First-principles data

DD-PBE0 on HSE06 geometries predicts that a defect pair of an interstitial Li atom and Hf-site Ca in baddeleyite-type hafnium oxide (charge 0, spin 1/2, about C1 symmetry, nucleus: Hf with 7 O at 2.04 to 2.24 Å, 3.43 Å from the atom with the most spin) (remark: this charge is never the stable one) has a spin density integrated over the atom's Voronoi cell of -0.003 electrons.